crystal, system, theory, remark, result
clean Ru(0001) surface, "H2O adsorbed on a full inhibitor layer of methanethiol (bound by MeSH → CH3S* + ½ H2; 6.3 per nm²), 1.57 nm² supercell", optB88-vdW//r2SCAN+rVV10, r2SCAN+rVV10 missed its lab check on layers' densities and losses, non-dissociative adsorption energy (negative if bound) -0.45 eV
bare TiN(100), "reaction Mo(CO)6 → Mo(CO)5* + CO* at a full inhibitor layer of ethanol (bound by EtOH → C2H5O* + ½ H2; 6.7 per nm²), less one molecule per cell,, 1.78 nm² cell", r2SCAN+rVV10, not checked against measurements, "apparent activation energy relative to the separated reactants 0.64 eV; surface reaction barrier starting from the adsorbed state 1.21 eV; shift of the transition-state energy by the inhibitor, inhibited less uninhibited surface, each at its best site 1.73 eV"